Task: estimate the HSE06 result for a Si vacancy defect near the (111) Si/SiO2 interface (4.0 Å into Si from interface 1, 4-fold Si-coordinated site) (remark: one site in one model; a nearby site is lower; a lower state of another sort isn't counted; this method missed its lab check).
Answer: transition level above valence band of Si (0/-1) 0.83 eV, transition level below conduction band of Si (0/-1) 0.29 eV, transition level above valence band of amorphous SiO2 (0/-1) 4.33 eV and transition level below conduction band of amorphous SiO2 (0/-1) 3.14 eV

Q: What does TASK give for V_Si near the interface of HfO2-capped SiO2 on Si(001) (4-fold Si-coordinated site in Si, 4.4 Å away from interface 1, where the upper Si(001) face meets SiO2) (remark: one site in one model; one charge is only metastable; the defect moves or rebonds away from this site; a nearby site is lower; a lower state of another sort isn't counted; not converged with the cell's size; the same calculation in HSE06 missed its lab check)?
A: The transition level above valence band of Si (+2/+1) is -0.06 eV.

Task: estimate the HSE06 result for P occupying a lattice site of Si with additional H near the interface between a film of Si4O5N2 and its Si(001) substrate (distance from interface 1 into the Si: 3.5 Å) (remark: one site in one model; one charge is only metastable; its depth differs with its charge; this method missed its lab check).
Answer: transition level above valence band of Si (+1/0) -0.06 eV

Q: What does HSE06 give for a Si vacancy defect near the (111) Si/Si3N4 interface (3.7 Å into Si from interface 1, 4-fold Si-coordinated site) (remark: one site in one model; one charge is only metastable; the defect moves or rebonds away from this site; this method missed its lab check)?
A: The transition level above valence band of Si (+2/0) is -0.29 eV, the transition level below conduction band of Si (+2/0) is 1.41 eV, the transition level above valence band of amorphous Si3N4 (+2/0) is 1.18 eV, the transition level below conduction band of amorphous Si3N4 (+2/0) is 3.26 eV, the transition level above valence band of Si (+1/0) is -0.74 eV and the transition level below conduction band of Si (+1/0) is 1.87 eV.